Computed values

Calculations on a silver interstitial (Ag_i) in Ba3Sc4O9 [R-3m] with r²SCAN, against HSE06's band edges yield a donor ionisation energy (EC − ED) of 1.21 eV, an energy separation between the deepest defect level and the nearest band edge of 1.21 eV and an acceptor level position above Ev of 3.74 eV.

Calculations on a cobalt dopant on a silicon site (Co_Si) in MgCdSi2P4 [I-4] with r²SCAN, against HSE06's band edges yield a donor ionisation energy (EC − ED) of 1.37 eV, an acceptor level position above Ev of 1.09 eV, an energy separation between the deepest defect level and the nearest band edge of 1.03 eV, a peak emission energy Eem of the defect of 0.87 eV and a classical barrier for nonradiative carrier capture of 0.88 eV.

With r²SCAN, against HSE06's band edges, we obtain for a hydrogen interstitial (H_i) in Ba2Si3O8 [P21] a donor ionisation energy (EC − ED) of 2.09 eV, an energy separation between the deepest defect level and the nearest band edge of 2.09 eV, an acceptor level position above Ev of 4.19 eV and a formation energy of interstitial H⁺ with the Fermi level at the valence band maximum (H2 gas reference) of -2.20 eV.

Calculations on a copper dopant on a magnesium site (Cu_Mg) in MgC20N2F28 [P-1] with r²SCAN+rVV10, against HSE06's band edges yield a donor ionisation energy (EC − ED) of 5.06 eV, an acceptor level position above Ev of 2.27 eV, an energy separation between the deepest defect level and the nearest band edge of 2.27 eV, a peak emission energy Eem of the defect of 2.48 eV and a classical barrier for nonradiative carrier capture of 5.06 eV.

With r²SCAN, against HSE06's band edges, we obtain for a sulfur interstitial (S_i) in Sr3MoO6 [R-3] a donor ionisation energy (EC − ED) of 1.44 eV and an energy separation between the deepest defect level and the nearest band edge of 1.73 eV.

Calculations on a vanadium dopant on a zirconium site in ZrTaN3 [Pnma] with a hydrogen-like model (on r²SCAN's band mass) (remark: a hydrogen-like estimate) yield a donor ionisation energy (EC − ED) of 0.03 eV and an energy separation between the deepest defect level and the nearest band edge of 0.03 eV.

Calculations on the silver self-interstitial (Ag_i) in Ag2In2Se3S [C2] with a hydrogen-like model (on r²SCAN+rVV10's band mass) (remark: a hydrogen-like estimate) yield a donor ionisation energy (EC − ED) of 0.01 eV and an energy separation between the deepest defect level and the nearest band edge of 0.01 eV.

With a hydrogen-like model (on r²SCAN+rVV10's band mass), we obtain for a gallium interstitial (Ga_i) in In8SbAs7 [F-43m] (remark: a hydrogen-like estimate) a donor ionisation energy (EC − ED) of 0.00 eV and an energy separation between the deepest defect level and the nearest band edge of 0.00 eV.

Calculations on Zn on Ge's site in In4GeS4 [Pa-3] with r²SCAN, against HSE06's band edges yield a donor ionisation energy (EC − ED) of 1.44 eV.

With r²SCAN, against HSE06's band edges, we obtain for V on Si's site in SiN2 [Pa-3] a donor ionisation energy (EC − ED) of 5.76 eV, an acceptor level position above Ev of 2.07 eV and an energy separation between the deepest defect level and the nearest band edge of 2.63 eV.

Calculations on a phosphorus dopant on an oxygen site (P_O) in tetragonal BaO2 [I4/mmm] with r²SCAN, against HSE06's band edges yield a donor ionisation energy (EC − ED) of 2.13 eV, an acceptor level position above Ev of 3.08 eV, an energy separation between the deepest defect level and the nearest band edge of 1.69 eV, a peak emission energy Eem of the defect of 2.24 eV and a classical barrier for nonradiative carrier capture of 1.49 eV.

Calculations on Ge on Ga's site in InGa2N3 [Cmc21] with a hydrogen-like model (on r²SCAN's band mass) (remark: a hydrogen-like estimate) yield a donor ionisation energy (EC − ED) of 0.02 eV and an energy separation between the deepest defect level and the nearest band edge of 0.02 eV.